Calculated properties

Q: What does r2SCAN+SOC give for the (110) surface of Cu2SnS2Se (Cmc21) (11.6 Å film)?
A: The CBM depth below vacuum is 4.86 eV.